Calculated properties

Task: estimate the r²SCAN+U result for FeAl₂VO₆ (No. 146).
Answer: net magnetization 0.30 μB per atom

Task: estimate the r²SCAN+rVV10 result for Mn(NH₂)₂ (No. 137).
Answer: net magnetization 0.00 μB per atom

Task: estimate the r²SCANh result for GeTc₂O₆ (No. 136).
Answer: net magnetization 0.00 μB per atom

Task: estimate the r2SCAN meta-GGA result for LiAlS2 (Pna21).
Answer: net magnetization 0.00 μB per atom

Q: What does r²SCAN+rVV10 give for CaBi2SiO6 (P21/c)?
A: The net magnetization is 0.00 μB per atom.

Task: estimate the r2SCAN meta-GGA result for La2WO5 (P4/nmm) (remark: the magnetic order is undecided).
Answer: net magnetization 0.00 μB per atom

Task: estimate the r2SCAN meta-GGA result for HgZn₂Se₂I₂ (No. 42).
Answer: net magnetization 0.00 μB per atom

Q: What does r²SCAN+U give for Sr₃MnO₅ (No. 129)?
A: The net magnetization is 0.00 μB per atom.

Q: What does r2SCAN meta-GGA give for BaW₂O₇ (No. 15)?
A: The net magnetization is 0.00 μB per atom.

Task: estimate the r²SCAN+rVV10 result for Cu₂RuS₃ (No. 7).
Answer: net magnetization 0.00 μB per atom

Task: estimate the r2SCAN meta-GGA result for scheelite-type scandium phosphate.
Answer: net magnetization 0.00 μB per atom

Q: What does r2SCAN meta-GGA give for Ga₅C₄ (No. 5)?
A: The net magnetization is 0.00 μB per atom.

Q: What does r2SCAN meta-GGA give for SrCa₂RuH₈ (No. 164)?
A: The net magnetization is 0.00 μB per atom.

Task: estimate the r2SCAN meta-GGA result for B₂₁C₂ (No. 12).
Answer: net magnetization 0.00 μB per atom

Task: estimate the r2SCAN meta-GGA result for YGa₃N₄ (No. 31).
Answer: net magnetization 0.00 μB per atom

Task: estimate the r2SCAN meta-GGA result for CsK₂Mg₄Ga₄(NO)F₂₄·H₂O (No. 1).
Answer: net magnetization 0.00 μB per atom